Calculated properties

CuMg4O5(110) surface in I4/mmm, film thickness 8.4 Å by r2SCAN → WF 3.46 eV
Rb2TeO2F4(110) surface in C2/m, film thickness 15.6 Å by HISS → computed Eg^dir 6.234 eV
Rh5TiSc2B2 in P4/mbm, C-on-B substitution, 1 of 8 replaced by MS-B86bl (remark: doubtful: it includes the strain energy of another functional's geometry) → substitutional energy 2.32 eV
NaAuI4O12 in P1, W substituting for I (site 2 of 4), 1 in 8 by PBEsol → total magnetization of the cell 1 Bohr magnetons, maximum site-projected spin moment 0.425 Bohr magnetons
WCa2O5 in C2 by BLYP (remark: doubtful) → directional harmonic mean hole mass ⟨1/mh*⟩⁻¹ 2.333 m_e
Ga2In3Y3N8 in Pm by r2SCAN → lattice parameter a 6.121 angstrom, b 3.569 angstrom, c lattice constant 11.37 angstrom
Al3GaIn3N7 in Cm by mBJ → electron band mass 0.23 m_e
In2ZnSc, thin film exposing the (001) face, approximately 7 Å in thickness, {0001}-oriented in the parent hexagonal frame, mercury in place of the outermost indium by r2SCAN → mean density of states in a window of roughly ±0.2 eV centred on EF 0.518 states/eV per atom
Hf2ZrCo3 in P4/mmm, Ni substituting for Co (14-fold site), 1 in 12 by r2SCAN → substitutional energy 0.18 eV
Sn2Sr3BaTe6 in P1 by PBEsol → enthalpy of formation -1.22 eV per atom
Zn6Pt3Sr2(10-10) surface in P-62m, film thickness 6.7 Å by SG4 (remark: doubtful) → mean density of states in a window of roughly ±0.2 eV centred on EF 0.423 states/eV per atom
Mg2SrH6 in P4/mmm, Sb-on-Mg substitution, 1 of 8 replaced by PBEsol → substitutional energy 3.40 eV